Simulation summary

Task: estimate the PBEsol result for ZrHf2SeS5 (space group Cm) (remark: doubtful).
Answer: ⟨ε_∞⟩ 11.79 and long-wavelength index of refraction (isotropic average) 3.434

Task: estimate the LDA result for MgCa3 (space group Pm-3m).
Answer: computed E_g 0.00 eV

Q: What does PBEsol give for AuRbSe (space group Cmcm) (at the lattice parameters of CsAuSe)?
A: The hole conductivity effective mass (directional harmonic mean) is 0.828 m_e.

Q: What does r2SCAN+rVV10 give for Ge3C (space group P63mc)?
A: The formation energy is 0.56 eV/atom.